Simulation summary

With RPBE, we obtain for Pt at the bcc Mo Σ13 (431)[$\bar{1}$11] symmetric tilt boundary (Γ = 1/1.01 atoms/nm²) (remark: the same calculation in r2SCAN missed its lab check) a segregation energy from a substitutional site in bulk Mo (negative if bound) (most stable site) of -0.94 eV.